r²SCAN+U run on Sr3CrV2O9 (space group P-3m1, No. 164) finished: formation energy = -2.9 eV/atom
r²SCAN+U run on AcCo2PaO6 (space group R-3) finished: magnetic moment = 0.6 μB/atom